Calculated properties

According to r2SCAN+rVV10 shifted to the HSE06 gap, C₁₄H₁₁NO₂ (space group #2) has a refractive index n at 34° from [010] (λ = 589 nm) of 1.77, a 589 nm refractive index along an indicatrix axis inclined at 33° to a of 1.85 and a refractive index at 45° from [001] at a wavelength of 589 nm of 1.90. At the r²SCAN level, Sr₂Au₄Zn₃In (space group #115) shows a number of 5p electrons per indium atom in filled states of 2.8 and a normalized first moment of the occupied In 5p projected density of states about EF of -2.78 eV.